GGA-PBE gives K2NiF4-type Ca2SiO4 (I4/mmm) a formation energy from the elements of -2.90 eV atom⁻¹. As measured, Ca2SiO4 (monoclinic, P21/c) has a formation enthalpy of -2308 kJ/mol.